compound; system; method; remark; result
free-standing (110) slab of polar orthorhombic (Pca21) ZrO2 with 8 cation layers; polar c axis, 3 O replaced with F (2 F per O) on each face of a 37 Å² surface cell; r2SCAN+rVV10; "not checked against measurements; it may have no barrier to the lower form; only metastable"; "average cation Bader charge in cation layer 1 (counted from the surface with the higher vacuum level) 2.76 e; average cation Bader charge in cation layer 2 (counted from the surface with the higher vacuum level) 2.71 e; average cation Bader charge in cation layer 3 (counted from the surface with the higher vacuum level) 2.69 e; average cation Bader charge in cation layer 4 (counted from the surface with the higher vacuum level) 2.68 e; average cation Bader charge in cation layer 5 (counted from the surface with the higher vacuum level) 2.68 e; average cation Bader charge in cation layer 6 (counted from the surface with the higher vacuum level) 2.69 e"
free-standing (100) slab of antipolar orthorhombic (Pbca) HfO2 with 6 cation layers; 10.0 × 5.2 × 5.0 Å cell setting, surface peroxide formed by adding 2 O per face per 26 Å² cell; r2SCAN+rVV10; not checked against measurements; "average cation Bader charge in cation layer 1 (counted from the surface with the higher vacuum level) 2.58 e; average cation Bader charge in cation layer 2 (counted from the surface with the higher vacuum level) 2.66 e; average cation Bader charge in cation layer 3 (counted from the surface with the higher vacuum level) 2.66 e; average cation Bader charge in cation layer 4 (counted from the surface with the higher vacuum level) 2.66 e; average cation Bader charge in cation layer 5 (counted from the surface with the higher vacuum level) 2.66 e; average cation Bader charge in cation layer 6 (counted from the surface with the higher vacuum level) 2.66 e"
free-standing (111) slab of polar orthorhombic (Pca21) Hf0.5Zr0.5O2 with 5 cation layers; polar axis c, Hf and Zr in alternate planes, at -3% biaxial strain, with 1 × (OH⁻ added on the positive face and H⁺ added on the negative face) per 43 Å² cell; r2SCAN+rVV10; not checked against measurements; "⟨q_Bader⟩ of cations in cation layer 1 (numbered from the surface that P points to) 2.64 e; ⟨q_Bader⟩ of cations in cation layer 2 (numbered from the surface that P points to) 2.66 e; ⟨q_Bader⟩ of cations in cation layer 3 (numbered from the surface that P points to) 2.66 e; ⟨q_Bader⟩ of cations in cation layer 4 (numbered from the surface that P points to) 2.67 e; ⟨q_Bader⟩ of cations in cation layer 5 (numbered from the surface that P points to) 2.64 e"
freestanding (11-20)-oriented film of wurtzite GaN (P63mc, 10 cation layers thick); after adsorption of 4 H2O per 29 Å² on each of the two surfaces; r2SCAN+rVV10; not checked against measurements; "avg. cation Bader charge, cation layer no. 1 from surface, avg. of both faces 1.82 e; avg. cation Bader charge, cation layer no. 2 from surface, avg. of both faces 1.70 e; avg. cation Bader charge, cation layer no. 3 from surface, avg. of both faces 1.63 e; avg. cation Bader charge, cation layer no. 4 from surface, avg. of both faces 1.62 e; avg. cation Bader charge, cation layer no. 5 from surface, avg. of both faces 1.62 e"
(001)-cut slab of θ-Al2O3 (C2/m) with 6 cationic layers and vacuum on both sides; indexed on a 11.8 × 2.9 × 5.6 Å cell, 2×1 cell, with 1 × (O replaced by 2 Cl) on each face per 34 Å² cell; r2SCAN+rVV10; not checked against measurements; "avg. cation Bader charge, cation layer no. 1 from surface, avg. of both faces 2.49 e; avg. cation Bader charge, cation layer no. 2 from surface, avg. of both faces 2.50 e; avg. cation Bader charge, cation layer no. 3 from surface, avg. of both faces 2.50 e"
a free-standing (100) film of 6 cation layers cut from brookite (Pbca) TiO2; indexed on a 9.2 × 5.4 × 5.1 Å cell, with 1 NH3 taken up on each face per 28 Å² cell; r2SCAN+rVV10; not checked against measurements; "avg. cation Bader charge, cation layer no. 1 from surface, avg. of both faces 2.27 e; avg. cation Bader charge, cation layer no. 2 from surface, avg. of both faces 2.35 e; avg. cation Bader charge, cation layer no. 3 from surface, avg. of both faces 2.35 e"